{"compound": "Na2LiTlI4", "space_group": "Cmmm, No. 65", "method": "r²SCAN", "remark": "doubtful: the cell and its end members may not have kept one structure", "energy of mixing from Na3TlI4 and Li3TlI4 in the Cmmm structure [meV/atom]": -9.648}